Computed values

| compound | symmetry | method | isotropic aggregate VS [km s⁻¹] | Debye temperature ΘD from the average sound velocity [K] |
|---|---|---|---|---|
| MgSnPAs | I212121 | r²SCAN | 2.639 | 295.3 |